Calculations on the 155Gd nuclear gamma resonance (NGR) spectrum of GdY₂Mg₃Pd₂Ag in No. 38 with r2SCAN yield a Gd IS (vs. SmPd₃ source) of 0.22 mm/s, a quadrupolar coupling constant at the Gd nucleus of 2.07 mm/s, an electric field gradient V_zz at Gd of 4.70 ×10²¹ V/m² and a η_Q(Gd) of 0.49.
Calculations on the 155Gd nuclear gamma resonance (NGR) spectrum of NaSr₃Gd(PO₄)₃F in No. 147 with r2SCAN yield a Gd IS (vs. SmPd₃ source) of 0.63 mm/s, a quadrupolar coupling constant at the Gd nucleus of -2.82 mm/s, an electric field gradient V_zz at Gd of -6.41 ×10²¹ V/m² and a η_Q(Gd) of 0.00.
With r2SCAN+rVV10, we obtain for the 155Gd nuclear gamma resonance (NGR) spectrum of C₂H₇GdO₈S in No. 2 a Gd IS (vs. SmPd₃ source) of 0.62 mm/s, a quadrupolar coupling constant at the Gd nucleus of 2.43 mm/s, an electric field gradient V_zz at Gd of 5.53 ×10²¹ V/m² and a η_Q(Gd) of 0.48.
With r2SCAN, we obtain for the 155Gd nuclear gamma resonance (NGR) spectrum of K₂GdIrO₆ in No. 225 a Gd IS (vs. SmPd₃ source) of 0.50 mm/s and a quadrupolar coupling constant at the Gd nucleus of 0.00 mm/s.
Calculations on the 155Gd Mössbauer spectrum of GdOsB2 in Pnma with r2SCAN yield a Gd IS (vs. SmPd₃ source) of 0.37 mm/s, a quadrupolar coupling constant at the Gd nucleus of 3.48 mm/s, an electric field gradient V_zz at Gd of 7.90 ×10²¹ V/m² and a η_Q(Gd) of 0.15.
Calculations on the 155Gd nuclear gamma resonance (NGR) spectrum of Gd₂(C₃H₂O₆)₃·6H₂O in No. 155 with r2SCAN+rVV10 yield a Gd IS (vs. SmPd₃ source) of 0.59 mm/s, a quadrupolar coupling constant at the Gd nucleus of -1.84 mm/s, an electric field gradient V_zz at Gd of -4.19 ×10²¹ V/m² and a η_Q(Gd) of 0.00.
With r2SCAN, we obtain for the 155Gd Mössbauer spectrum of La5GdN6 in P1 a Gd IS (vs. SmPd₃ source) of 0.45 mm/s, a quadrupolar coupling constant at the Gd nucleus of 2.38 mm/s, an electric field gradient V_zz at Gd of 5.41 ×10²¹ V/m² and a η_Q(Gd) of 0.63.
With r2SCAN+rVV10, we obtain for the 155Gd nuclear gamma resonance (NGR) spectrum of CsGdZnS₃ in No. 63 a Gd IS (vs. SmPd₃ source) of 0.50 mm/s, a quadrupolar coupling constant at the Gd nucleus of 3.05 mm/s, an electric field gradient V_zz at Gd of 6.93 ×10²¹ V/m² and a η_Q(Gd) of 0.44.